First-principles data

We ran DFT (r2SCAN) on Pr2SiO4Te (P21/c) and found that its Te 5s electron count per atom (filled states) is 1.7, its normalized first moment of the occupied Te 5s projected density of states about the VBM is -10.04 eV, its Te 5p electron count per atom (filled states) is 4.7 and its normalized first moment of the occupied Te 5p projected density of states about the VBM is -1.51 eV.
We ran DFT (r2SCAN) on WNi9Sb2 (#123) and found that its W 5d electron count per atom (filled states) is 5.0, its normalized first moment of the occupied W 5d projected density of states about E_F is -4.07 eV, its Ni 3d electron count per atom (filled states) is 8.9, its normalized first moment of the occupied Ni 3d projected density of states about E_F is -2.32 eV, its Sb 5s electron count per atom (filled states) is 1.6 and its normalized first moment of the occupied Sb 5s projected density of states about E_F is -11.14 eV.